According to transition-state theory on rev-vdW-DF2//r2SCAN+rVV10 (no better than guessing on published processes), the initial uptake of bis(cyclopentadienyl)dimethylhafnium after the inhibitor (dimethylamino)trimethylsilane (100 Pa; a full layer wherever it stays) on bare Cu(111) surface relative to amorphous HfO2 with 6.7 OH nm⁻² (precursor at 10 Pa) (remark: this method missed its lab check on sticking probabilities; first steps on ideal surfaces, not a film's selectivity; one patch of a glass that a learned potential made; the limits are for a further step that takes 1 s or no time; this approach missed its lab check on selectivity; uptake on Cu(111) may be too high; uptake on HfO2 is rough) has a lower bound on the uptake rate on Cu(111) relative to that on HfO2 at 150 °C, as log10 of 12.5, a lower bound on the uptake rate on Cu(111) relative to that on HfO2 at 250 °C, as log10 of 10.1, an upper bound of log_10(r_Cu(111)/r_HfO2), r = uptake rate, at 150 °C of 18.2 and an upper bound of log_10(r_Cu(111)/r_HfO2), r = uptake rate, at 250 °C of 14.8.